DFT results

With RPBE, we obtain for S on a Si site at the Σ5 (210)[001] symmetric tilt grain boundary of CaF2-type NiSi2 (1 solute atom per 1.30 nm²) (remark: not checked against measurements; the cut leaves faces that lie above the crystal's plain ones) a Rice-Wang change in work of separation per solute atom, solute left in its as-cleaved position (negative if embrittling) of -1.04 eV.